First-principles data

a TiSi2 (010) (Cmcm) contact on cubic InP (110) was studied in r2SCAN+rVV10 with HSE06 band edges (remark: this method failed a lab check: a barrier's change between two metals on one substrate), where its electron barrier equals 0.446 eV and its hole barrier equals 0.936 eV.